DFT results

ZnInGaO4 [R3m, rhombohedral], Hf-for-Ga substitution (HfGa), ordered structure, +1 charge state / DFT (PBEsol) (remark: its small supercell probably lowers the symmetry) / on-site force constant of Hf along the softest direction 23.9 eV/Å² / on-site force constant of Hf along the intermediate principal axis 33.4 eV/Å² / on-site spring constant k_max of hafnium in the direction of greatest stiffness 33.4 eV/Å²
zinc blende SiC, Hf-for-C substitution (HfC), +2 charge state, Hf relaxes to an interstitial-like position next to the vacated site / HSE06 hybrid DFT (remark: from a small supercell, whose images affect the defect strongly) / on-site force constant of Hf along the softest direction 28.2 eV/Å² / on-site force constant of Hf along the intermediate principal axis 39.8 eV/Å² / on-site spring constant k_max of hafnium in the direction of greatest stiffness 39.8 eV/Å²